low-density a-InGaZnO4 (ρ = 4.75 g/cm³), O atom (bonded to 3 In and 1 Zn at 2.04 to 2.20 Å), defect-free, melt-quenched sample 5 / r2SCAN with semicore states (remark: such values missed their lab check; a learned potential made the glass) / quadrupole coupling C_Q of ¹⁷O: -1.06 MHz